{"compound": "AgSi2As3(310) surface", "space_group": "Cmc21", "method": "r2SCAN meta-GGA", "surface energy [J/m²]": 0.6}